Simulation summary

crystal  method  remark  result
hexagonal Ti(10-11) on cubic CoGa(110)  r²SCAN+rVV10  -  work per unit area to separate the interface into two free surfaces 4.17 J m⁻²; shortest distance across the interface 2.26 angstrom; V_CPD -1.06 eV
orthorhombic MoP2(021) on cubic TaN(100), lattice match 2  r²SCAN+rVV10  -  work per unit area to separate the interface into two free surfaces 2.57 J m⁻²; shortest distance across the interface 2.22 angstrom; V_CPD 1.70 eV
R-3 MnTiO3(10-14) on Fm-3m Cs2PbCl6(110)  r²SCAN+rVV10  -  work per unit area to separate the interface into two free surfaces 0.499 J m⁻²; shortest distance across the interface 2.34 angstrom; interface dipole -0.935 eV
bcc Ta(110) on hexagonal AlN(10-10)  r²SCAN+rVV10  this method failed a lab check: work of separation  work per unit area to separate the interface into two free surfaces 2.85 J m⁻²
bcc Ta(110) on rhombohedral AgScO2(11-20), lattice match 4  r²SCAN+rVV10  -  shortest distance across the interface 2.00 angstrom; interface dipole 2.01 eV
orthorhombic YSi(111) on monoclinic NbSb2(20-1)  r²SCAN+rVV10  -  work per unit area to separate the interface into two free surfaces 1.67 J m⁻²; shortest distance across the interface 2.53 angstrom; V_CPD -1.18 eV
sodalite-type Ca4Al6O13(100) on hexagonal BaAgP(10-10)  r²SCAN+rVV10 with HSE06 band edges  -  valence band offset of Ca4Al6O13 with respect to BaAgP -4.39 eV; conduction band offset of Ca4Al6O13 with respect to BaAgP 0.474 eV
Ti3Sr deposited on a-ZrO2  r2SCAN meta-GGA  a learned potential made the glass  work function of the separated electrode 2.89 eV; unrelaxed W_sep 3.16 J m⁻²
I-42d CdSnP2(100) on Fd-3m Ge(100), fit 2  r²SCAN+rVV10  -  shortest distance across the interface 2.37 angstrom
AgMg(110)/wurtzite-structured BeO(10−10) stack  r²SCAN+rVV10  this method failed a lab check: a work of adhesion's change between two substrates  reversible work per unit area to separate the interface into two free surfaces 0.960 J m⁻²; work of adhesion Wad (at most 2γ_metal) 0.963 J m⁻²; contact angle (CA) 96.7 °
cubic HfN(100) on rhombohedral Ni3S2(10-11)  r²SCAN+rVV10  -  work per unit area to separate the interface into two free surfaces 2.20 J m⁻²; shortest distance across the interface 1.96 angstrom; V_CPD -2.53 eV
P-3m1 BaMg2Sb2(10-11) on P42/mnm ZnSb2O6(100)  r²SCAN+rVV10  -  work per unit area to separate the interface into two free surfaces 1.22 J m⁻²; shortest distance across the interface 1.89 angstrom; interface dipole -2.29 eV